## Nb2WMoO8 (space group Pmmm, #47), As(O) (next to 1 Nb and 2 W), 4.17% As
DFT (PBEsol) results
D(E) averaged from about 0.4 eV below to about 0.4 eV above EF: 0.463 states/eV per atom

## Co7Al9 (space group Pm-3m, #221)
optB86b-vdW results
D(E) averaged from about 0.4 eV below to about 0.4 eV above EF: 0.545 states/eV per atom
spin polarisation in the vicinity of the Fermi level: 10.45 %
largest atomic spin magnetic moment: 0.297 μB

## AlB2-type VB2 (space group P6/mmm, #191), Ti(V), 1 in 8
DFT (LDA) results
D(E) averaged from about 0.4 eV below to about 0.4 eV above EF: 0.401 states/eV per atom

## Cu6GaSn (space group P-6m2, #187), V(Cu)⁰ (site 2 of 2), 24-atom cell
vdW-DF-cx results
D(E) averaged from about 0.4 eV below to about 0.4 eV above EF: 0.316 states/eV per atom

## InGaAsSb (space group P3m1, #156)
DFT (r2SCAN) results
D(E) averaged from about 0.4 eV below to about 0.4 eV above EF: 0.089 states/eV per atom

## GaB2AsSb2 (space group P3m1, #156)
DFT (PBEsol) results
D(E) averaged from about 0.4 eV below to about 0.4 eV above EF: 0.158 states/eV per atom

## Cu4Zn (space group I4/m, #87), Au(Zn), 25% Au
DFT (PBEsol) results
D(E) averaged from about 0.4 eV below to about 0.4 eV above EF: 0.274 states/eV per atom

## Fe2PtNi (space group Cmmm, #65), V(Pt)⁰, 32-atom cell
r2SCAN+rVV10 results
D(E) averaged from about 0.4 eV below to about 0.4 eV above EF: 0.651 states/eV per atom
spin polarisation in the vicinity of the Fermi level: -57.14 %
cell spin magnetic moment: 56.63 μB
largest atomic spin magnetic moment: 3.147 μB

## Hf4C3N (space group P4/mmm, #123), B(N), under +1.6% of biaxial strain in the (001) plane, 1 in 4
DFT (PBE) results
D(E) averaged from about 0.4 eV below to about 0.4 eV above EF: 0.165 states/eV per atom

## Ni3Cu (space group C2/m, #12)
LAK results
D(E) averaged from about 0.4 eV below to about 0.4 eV above EF: 0.904 states/eV per atom
spin polarisation in the vicinity of the Fermi level: -69.76 %
largest atomic spin magnetic moment: 0.843 μB

## K3Zn2HgSb3 (space group R32, #155)
DFT (PBE) results
D(E) averaged from about 0.4 eV below to about 0.4 eV above EF: 0.046 states/eV per atom
ΔH_mix relative to KHgSb (P-6m2) and KZnSb (P-6m2): 3.604 meV/atom

## ordered Hf0.5Zr0.5Se2 (space group R-3m, #166), V(Se)⁰ (next to 3 Hf, 3 Se and 1 Zr), 24-atom cell
DFT (PBEsol) results
D(E) averaged from about 0.4 eV below to about 0.4 eV above EF: 0.343 states/eV per atom